{"compound": "monoclinic Ge3 N8 Si3", "space_group": "Cc", "method": "HSE06", "remark": "doubtful: it includes the strain energy of another functional's geometry", "energy of mixing from Si3N4 and Ge3N4 in the P31c structure [meV/atom]": 1.284}